Computed values

Within r2SCAN+rVV10, the etch step (*N)SiF3 + HF(g) + HF(g) → *NH + HF(g) + SiF4(g) (HF breaking the last Si-N back bond, with a second HF as the proton's relay; once the site has reacted with 2 HF) on amorphous Si3N4 surface bearing 4.3 fluorine atoms and 4.3 NH groups per square nanometer (at the Si that starts bonded to F at 1.57, F at 1.57, F at 1.58 and N at 1.68 Å, whose 1.68 Å bond breaks, 1.16 nm² cell) (remark: this method missed its lab check on barriers; a higher saddle may lie on the way; a lower adsorbed state, with the proton already passed, may exist; its edge-sharing tetrahedra may be unusually reactive; one patch of a glass that a learned potential made; one site of one small amorphous model; the reference surface relaxed to a lower form; the surface is metastable, as it has a lower form) is found to have an E_a (from the adsorbed state) of 0.98 eV.
Within ωB97M-V//r2SCAN+rVV10, the reaction SiH2* → Si* + H2(g) (elimination from an adsorbed fragment; the group's H leaves with one of its own H atoms) bridging neighbouring atoms of two dimers in one row (Ge and Ge) on Ge-monolayer-covered Si(001)-(2×1), H-terminated except at the reaction site (2.36 nm² cell) (remark: not checked against measurements) is found to have an activation energy E_a of 2.13 eV and a reverse barrier height with respect to the products in their adsorbed state of 0.75 eV.
Within RPBE//r2SCAN+rVV10, the reaction SnH4(g) → SnH3* + H* (dissociative adsorption; SnH3 goes to the Si adatom and H to the Si rest atom) at an adatom and the nearest rest atom (bare Si and bare Si) on clean Si(111)-(2×2) adatom reconstruction (1.54 nm² cell) (remark: r2SCAN+rVV10 missed its lab check on barriers; a barrierless path may exist; a lower path may exist) is found to have an E_a from the adsorbed state of 0.08 eV, a saddle-point energy relative to the separated reactants of 0.18 eV and an overall activation energy, largest rise from any state to a later one of 0.18 eV.
Within HSE06-D3(BJ)//r2SCAN+rVV10, the reaction O-SiMe2(NMe2)* + H2O + H2O → O-SiMe2(OH)* + HNMe2 + H2O (co-reactant's ligand exchange; following O-H* + SiMe2(NMe2)2 → O-SiMe2(NMe2)* + HNMe2; the grafted Si is bonded to one O of the surface) on α-cristobalite SiO2(101) with 4.9 single Si-OH groups per nm² (1.63 nm² cell) (remark: r2SCAN+rVV10 missed its lab check on barriers) is found to have an E_a from the adsorbed state of 0.84 eV, a saddle-point energy relative to the separated reactants of 0.06 eV, a reverse barrier height with respect to the products in their adsorbed state of 1.29 eV and an overall reaction barrier, maximum energy rise from any state to a subsequent state, including product desorption of 0.94 eV.
Within RPBE//r2SCAN+rVV10, the reaction HfCp(NMe2)3 → Hf(C5H5)(NMe2)2* + NMe2* (HfCp(NMe2)3 = (cyclopentadienyl)tris(dimethylamido)hafnium) on clean TiSi2(001) with the C54 structure (1.57 nm² cell) (remark: r2SCAN+rVV10 missed its lab check on barriers; a higher saddle may lie on the way; other bonds change too; the adsorbed molecule has a nearly broken bond; the slab has a lower form) is found to have an activation barrier relative to the adsorbed state of -0.06 eV.
Within HSE06-D3(BJ)//r2SCAN+rVV10, the reaction Cl* + H* → HCl(g) (recombinative desorption) at neighbouring atoms of two dimers in one row (Ge-Cl and Ge-H) on Ge(001)-(2×1):H (H-capped apart from the reacting sites, first atom dimer-bonded to one Sn) (2.56 nm² cell) (remark: r2SCAN+rVV10 missed its lab check on barriers; no saddle was found) is found to have an activation energy E_a of 2.28 eV.
Within optB88-vdW//r2SCAN+rVV10, the reaction Ta(NtBu)(NMe2)3 → Ta(NMe2)3* + NtBu* (Ta(NtBu)(NMe2)3 = (tert-butylimido)tris(dimethylamido)tantalum) on clean Mo(110) (1.12 nm² cell) (remark: r2SCAN+rVV10 missed its lab check on barriers; crowded by its periodic images) is found to have an activation barrier relative to the adsorbed state of 0.79 eV and an E_TS − E(separated reactants) of -2.91 eV.
The reaction Hf(NEtMe)4 → C12H31HfN4* + H* (by C-H scission, on the surface's metal atoms; Hf(NEtMe)4 = tetrakis(ethylmethylamido)hafnium) on clean TiN(100) (1.16 nm² cell) was studied in optB88-vdW//r2SCAN+rVV10 (remark: r2SCAN+rVV10 missed its lab check on barriers; crowded by its periodic images), where its activation barrier relative to the adsorbed state equals 1.19 eV and its E_TS − E(separated reactants) equals -1.49 eV.
Within RPBE//r2SCAN+rVV10, the ligand transfer O* + TiF4 → O-TiF3* + F*, which hands F to a top Hf atom (originally bonded to 5 O) on bare amorphous HfO2 (1.19 nm² cell) (remark: not checked against measurements; a higher saddle may lie on the way; a ligand has nearly transferred in the adsorbed state; one patch of a glass that a learned potential made) is found to have an E_a from the adsorbed state of 0.83 eV.
The etch step (*Ge)2(*GeBr)GeBr → the surface without it + GeBr2(g) (GeBr2 leaving, with its neighbour's Br; once the site has reacted with 1 Br2) on bare Ge(100) with tilted surface dimers in a p(2×2) arrangement (1.28 nm² cell) was studied in r2SCAN+rVV10 (remark: this method missed its lab check on barriers; a lower path may exist; for the first to leave a perfect terrace; the products lie above the transition state; the saddle covers only part of the step), where its energy barrier equals 1.57 eV and its overall activation energy with desorption included, taken as the largest climb from any state to a later one equals 3.99 eV.
The reaction O-H* + MoF6 → O-MoF5* + HF (first ligand exchange) on hydroxylated α-Al2O3(0001), with 15.3 bridging OH per nm² (1.37 nm² cell) was studied in r2SCAN+rVV10 (remark: this method missed its lab check on barriers), where its barrier height with respect to an intermediate equals 0.34 eV, its saddle-point energy relative to the separated reactants equals -0.70 eV, its reverse barrier relative to an intermediate state equals 0.77 eV and its overall reaction barrier, maximum energy rise from any state to a subsequent state, including product desorption equals 0.75 eV.